Computed values

When the etch step (*Si)SiCl3 → *SiCl + SiCl2(g) (SiCl2 leaving; once the site has reacted with 2 HCl) on Si(111) terminated with one H per outermost Si atom (1.15 nm² slab cell) is calculated with RPBE//r²SCAN+rVV10 (remark: r2SCAN+rVV10 missed its lab check on barriers), the activation energy Ea is 1.43 eV, the transition-state energy relative to the adsorbed products is 0.49 eV and the maximum energy climb along the path through desorption, from any state to a later one is 1.43 eV.

We ran ωB97M-V//r²SCAN+rVV10 with a CCSD(T) cluster correction on the reaction O-H* + (O)2Sn(NMe2)2* → (O)3Sn(NMe2)* + HNMe2 (later ligand exchange; following O-H* + Sn(NMe2)4 → O-Sn(NMe2)3* + HNMe2 and then O-H* + O-Sn(NMe2)3* → (O)2Sn(NMe2)2* + HNMe2; the grafted Sn is bonded to two O of the surface) on non-crystalline SiO2 with 4.1 surface OH per nm² (in-plane supercell area 1.45 nm²) (remark: r2SCAN+rVV10 missed its lab check on barriers; may be largely strain; one patch of a glass that a learned potential made) and found that its reaction barrier is 0.35 eV, its energy barrier of the reverse surface reaction, from adsorbed products is 1.24 eV and its overall barrier height, largest energy difference between any state and a later, higher one, counting desorption is 1.44 eV.

We ran HSE06-D3(BJ)//r²SCAN+rVV10 on the reaction Mo(CO)5* + H2 → Mo(CO)4(H2)* + CO on hydroxylated monoclinic ZrO2(-111), with 4.5 bridging OH per nm², carrying the product of Mo(CO)6 → Mo(CO)5* + CO (in-plane cell area 1.33 nm²) (remark: not checked against measurements; the ligand could probably leave far faster unaided) and found that its activation energy from the adsorbed state is 1.14 eV and its TS energy relative to separated reactants is 0.92 eV.

When the reaction C2H3O2* + H* → CH4 + CO2* at a full inhibitor layer of acetic acid (bound by AcOH + NH2* → C2H3O2* + NH3; 4.3 per nm²) on amorphous Si3N4 with 4.3 NH2 and 4.3 NH per nm² (1.16 nm² cell) is calculated with HSE06-D3(BJ)//r²SCAN+rVV10 (remark: r2SCAN+rVV10 missed its lab check on layers' densities and losses; its edge-sharing tetrahedra may be unusually reactive; one patch of a glass that a learned potential made; the slab has a lower form), the activation energy barrier is 4.00 eV, the ΔE_rxn (adsorbed products) is 0.36 eV, the reaction energy ΔE, products fully separated is 0.49 eV and the desorption energy of the gaseous by-product is 0.13 eV.

When the reaction N-AlEt2* + H → N-AlEt(CH2CH2)* + H2 (hydrogen abstraction by a radical; following N-H* + AlEt3 → N-AlEt2* + C2H6; the grafted Al is bonded to one N and one NH2 of the surface) on AlN(10-10), with one NH2 on each top Al and one H on each top N (0.93 nm² cell) is calculated with HSE06-D3(BJ)//r²SCAN+rVV10 (remark: not checked against measurements), the energy barrier relative to the adsorbed reactants is 0.08 eV, the ETS relative to the separated reactants is 0.14 eV, the reverse energy barrier from the product state before desorption is 0.55 eV and the largest energy rise from any state to any later state along the reaction coordinate, including product desorption is 0.14 eV.

We ran rev-vdW-DF2//r²SCAN+rVV10 on the reaction EtOH → OEt* + H* (by O-H scission; EtOH = ethanol) on non-crystalline Al2O3 with 7.2 surface OH groups per square nanometer (in-plane cell area 1.11 nm²) (remark: r2SCAN+rVV10 missed its lab check on barriers; one patch of a glass that a learned potential made; the slab has a lower form) and found that its activation energy from the adsorbed state is 0.52 eV and its TS energy relative to separated reactants is -0.51 eV.

When the etch step *IrF4 + *F → IrF5(g) (the Ir is an adatom, and takes F from the terrace) on Ir(111) with 1.0 F/nm² on the terrace (1.02 nm² slab cell) is calculated with RPBE//r²SCAN+rVV10 (remark: not checked against measurements; a higher saddle may lie on the way; other bonds change too), the activation energy Ea is 0.86 eV and the transition-state energy relative to the adsorbed products is 0.35 eV.

We ran r²SCAN+rVV10 on the reaction OH* + imidazole → N2C3H3* + H2O on amorphous HfO2 with 6.7 OH per nm² (1.19 nm² cell) (remark: this method missed its lab check on barriers; one patch of a glass that a learned potential made) and found that its activation energy from the adsorbed state is 0.63 eV and its TS energy relative to separated reactants is -0.89 eV.

When the reaction O-H* + Mo(cht)(CO)3 → O-Mo(CO)3(cht·H)* (Mo(cht)(CO)3 = tricarbonyl(cycloheptatriene)molybdenum) on amorphous Ta2O5 with 4.7 OH per nm² (1.27 nm² cell) is calculated with HSE06-D3(BJ)//r²SCAN+rVV10 (remark: r2SCAN+rVV10 missed its lab check on barriers; one patch of a glass that a learned potential made; the saddle may be that of another motion; the slab has a lower form), the activation energy from the adsorbed state is 1.46 eV and the TS energy relative to separated reactants is -0.17 eV.

We ran rev-vdW-DF2//r²SCAN+rVV10 on the reaction O-H* + RuO4 → O-RuO3(OH)* on 4H-SiC(0001), with one OH on each top Si atom (0.98 nm² cell) (remark: r2SCAN+rVV10 missed its lab check on barriers; a higher saddle may lie on the way; an electron probably moves on adsorption; on the hexagonally stacked one of this polytype's two terraces; the path was followed in a higher electronic state) and found that its activation energy from the adsorbed state is 1.42 eV.

We ran HSE06-D3(BJ)//r²SCAN+rVV10 on the reaction N-H* + PH2(tBu) → N-PH2* + isobutane (PH2(tBu) = (tert-butyl)phosphine) on amorphous Si2N2O functionalized with NH2 at 1.7/nm², OH at 3.4/nm² and NH at 3.4/nm² (in-plane cell area 1.18 nm²) (remark: r2SCAN+rVV10 missed its lab check on barriers; its edge-sharing tetrahedra may be unusually reactive; one patch of a glass that a learned potential made; the slab has a lower form) and found that its activation energy from the adsorbed state is 3.19 eV and its TS energy relative to separated reactants is 2.55 eV.

We ran rev-vdW-DF2//r²SCAN+rVV10 on the reaction Si2H5* + H* → SiH2* + SiH4(g) (elimination from an adsorbed fragment; the group's SiH3 leaves with the other site's H, and its Si atom bonds to that site) at two bonded surface atoms (Ge-Si2H5 and Ge-H) on H-terminated Si(110) (except at the reaction site) (A_cell = 1.25 nm²) (remark: not checked against measurements; a lower path may exist) and found that its energy barrier is 2.38 eV and its reverse energy barrier from the product state before desorption is 1.06 eV.

We ran rev-vdW-DF2//r²SCAN+rVV10 on the reaction Ge2H6(g) → Ge2H5* + H* (dissociative adsorption) at neighbouring atoms of two dimers in one row (bare Ge and bare Ge) on clean Ge(001)-2×1 (2.56 nm² cell) (remark: r2SCAN+rVV10 missed its lab check on barriers) and found that its activation barrier relative to the adsorbed state is 0.50 eV, its transition state energy with respect to the isolated reactants is 0.00 eV, its activation energy of the reverse reaction is 1.32 eV and its effective energy barrier (largest climb from any state to any later state on the path) is 0.50 eV.

When the reaction SiH(NMe2)3 → SiH(NMe2)2* + NMe2* (SiH(NMe2)3 = tris(dimethylamino)silane) on clean (110) facet of W (in-plane cell area 1.13 nm²) is calculated with r²SCAN+rVV10 (remark: this method missed its lab check on barriers), the activation energy from the adsorbed state is 0.20 eV and the TS energy relative to separated reactants is -2.09 eV.

When the reaction Hf(NEtMe)4 → Hf(NEtMe)3* + NEtMe* (dissociative adsorption) on bare TiN(100) (1.16 nm² cell) is calculated with RPBE//r²SCAN+rVV10 (remark: r2SCAN+rVV10 missed its lab check on barriers; crowded by its periodic images; its electronic state is in doubt), the activation barrier relative to the adsorbed state is 1.07 eV and the effective energy barrier (largest climb from any state to any later state on the path) is 2.39 eV.

When the reaction SiH2Cl2(g) → SiH2Cl* + Cl* (dissociative adsorption) at the two atoms of one dimer (bare Si and bare Si) on Si(001)-(2×1) with H on the surrounding sites and one P atom in the nearest non-bonded equivalent top-layer site (P not H-terminated, 2.36 nm² slab cell) is calculated with RPBE//r²SCAN+rVV10 (remark: r2SCAN+rVV10 missed its lab check on barriers), the activation barrier relative to the adsorbed state is 0.08 eV, the transition state energy with respect to the isolated reactants is 0.18 eV, the activation energy of the reverse reaction is 1.86 eV and the effective energy barrier (largest climb from any state to any later state on the path) is 0.18 eV.